{"formula": "rhombohedral ordered Mg₀.₇₅Zn₀.₂₅O", "sg": "R3̄m", "xc": "PW91", "remark": "doubtful: it includes the strain energy of another functional's geometry", "relative total energy (Cmmm phase taken as zero) [meV/atom]": 2.52}